Li4WO5 [P-1, #2] by r2SCAN -> elastic constant (C11) 225 GPa, elastic constant (C12) 29.3 GPa, elastic constant (C13) 42.5 GPa, elastic constant (C22) 195 GPa, elastic constant (C23) 42.4 GPa, elastic constant (C33) 212 GPa